At the a mean-field microkinetic model on optB88-vdW//rev-vdW-DF2 (worse than guessing on published processes) level, thermal atomic layer deposition of Ir by sequential exposure of Ir(111) to (η⁵-C₅H₄Et)Ir(η⁴-1,5-C₈H₁₂) and H2O (doses: 10 Pa for 2 s then 100 Pa for 10 s, with 5 s purges, cod: 1,5-cyclooctadiene) (remark: this model missed its lab check; the model has no sink for the precursor's carbon, so any that stays limits growth; no growth of Ir, with solid C favoured; that may be false, as this functional puts deposition too far uphill; a gap in growth may be false, as a full layer can jam in the model) shows a net growth per cycle of iridium at a deposition temperature of 400 °C of 0.00 atoms/nm².